Calculated properties

| formula | case | theory | remark | result |
|---|---|---|---|---|
| amorphous In-Ga-Zn oxide (In:Ga:Zn = 5:1:3) | O atom (bonded to 3 In and 1 Zn at 2.00 to 2.19 Å), defect-free, quenched sample 1 | DFT-r2SCAN | such values missed their lab check; a learned potential made the glass | C_Q (e²qQ/h) of ¹⁷O -0.90 MHz; EFG asymmetry parameter η 0.29 |
| B-doped Si (Fd-3m, 7.7×10²⁰ cm⁻³, 1.56 at.% substitutional B) | periodic array of neutral dopants, at the undoped r2SCAN lattice, no spin-orbit coupling | LAK on r2SCAN geometries | not checked against measurements | number of delocalised holes introduced per dopant 1 |